Simulation summary

HISS run on MnFe in P6mm (remark: doubtful: it includes the strain energy of another functional's geometry) finished: E − E(P-3m1 ordering) = -2477 meV atom⁻¹